1. free-standing monolayer h-BN hosting Cd at one B site beside one missing N atom: HSE06 (remark: such values missed their lab check) transition level above valence band (+1/0) -0.31 eV, transition level relative to the vacuum level (+1/0) -6.88 eV, transition level above valence band (0/-1) 4.71 eV, transition level relative to the vacuum level (0/-1) -1.85 eV
2. anatase titania in No. 141, He diffusing interstitially, path: the lowest for long-range travel, charge 0: PBEsol (remark: not checked against measurements) migration barrier 0.20 eV, migration volume (positive if pressure raises the barrier) 1.5 Å³, slope of the migration barrier with tensile biaxial strain in the (001) plane 25 meV/%, slope of the migration barrier with tensile strain under uniaxial stress along [100] (minimum over orientations) -9 meV/%, slope of the migration barrier with tensile strain under uniaxial stress along [100] (maximum over orientations) 30 meV/%